DFT results

r2SCAN+rVV10 predicts that a free-standing β-Ga<sub>2</sub>O<sub>3</sub> (010) slab (C2/m phase) with 10 cation layers (hkl in the 12.2 × 3.0 × 5.8 Å cell setting, 7 H<sub>2</sub>O/69 Å² adsorbed on each face) (remark: not checked against measurements) has an in-plane surface stress τ in the direction of the 5.81 Å cell vector (positive in tension) of -0.52 N/m, a tension-positive surface stress at right angles to the cell's 5.81 Å side of -0.84 N/m and a magnitude of the shear component of the surface stress along the 5.81 Å axis of 0.34 N/m. r2SCAN+rVV10 gives a free-standing (001) film of 6 cation layers cut from θ (C2/m) Al2O3 (indexed on a 11.8 × 2.9 × 5.6 Å cell, 2×1 cell, with 2 NH3 taken up on each face per 34 Å² cell) (remark: not checked against measurements) an in-plane surface stress τ in the direction of the 5.81 Å cell vector (positive in tension) of -2.17 N/m, a tension-positive surface stress at right angles to the cell's 5.81 Å side of -0.88 N/m and a magnitude of the shear component of the surface stress along the 5.81 Å axis of 0.86 N/m.